Calculated properties

compound	system	theory	remark	result
a free-standing (110) film of 12 cation layers cut from anatase (I41/amd) TiO2	with 1 HF taken up on each face per 25 Å² cell	HSE06 on r2SCAN+rVV10 geometries	not checked against measurements	surface energy γ (mean of both faces, relative to the crystal and free HF at 0 K) 0.0 J m-2; energy of adsorption on the initially bare film, per HF (negative when energetically favoured) -1.873 eV
free-standing HfO2 slab (parent phase: polar orthorhombic Pca21, orientation: (001), cation layers: 6)	polar axis c, 1×2 cell, with 1 × (O²⁻ added on the positive face and O²⁻ taken off on the negative face) per 52 Å² cell	r2SCAN+rVV10	not checked against measurements; it may have no barrier to the lower form; only metastable	surface energy γ (mean of both faces) 2.3 J m-2; ΔE vs. bulk monoclinic (P21/c) 682.1 meV per cation; relative energy (vs. this slab's lowest-energy structure found) 48 meV per cation; vacuum level step across the film (positive-polarization side minus negative-polarization side) -0.53 eV
free-standing Hf0.5Zr0.5O2 slab (parent phase: polar orthorhombic Pca21, orientation: (010), cation layers: 6)	polar axis c, Hf and Zr in alternate planes, bare	r2SCAN+rVV10	not checked against measurements; it may have no barrier to the lower form; only metastable	surface energy γ (mean of both faces) 2.2 J m-2; ΔE vs. bulk monoclinic (P21/c) 647.0 meV per cation; relative energy (vs. this slab's lowest-energy structure found) 74 meV per cation; absolute vacuum-level difference between the two surfaces 0.00 eV
free-standing 12-cation-layer (11-20) slab of hexagonal P-3m1 La2O3	indexed on a 3.9 × 3.9 × 6.1 Å cell, bare	LDA on r2SCAN+rVV10 geometries	not checked against measurements	surface energy γ (mean of both faces) 1.2 J m-2; relative energy vs. bulk hexagonal P-3m1 phase 261.6 meV per cation; absolute vacuum-level difference between the two surfaces 0.00 eV